First-principles data

| compound | space group | theory | magnetic moment per atom [μB per atom] |
|---|---|---|---|
| rhombohedral In6 Mo1 O12 | R3 | DFT (r2SCAN) | 0.00 |